bare Pd(111), F atom (bonded to 3 Pd of the surface) of reacted NF3 (split into F2N (on Pd) and F (on Pd)), coverage 0.95 per nm² | r2SCAN+rVV10 (remark: other products may be lower) | shortest F–Pd_surf bond distance: 2.20 angstrom | maximum bond length r_max(F–Pd_surf): 2.26 angstrom | height above the topmost non-hydrogen atom of the adsorbate-free surface: 1.5 angstrom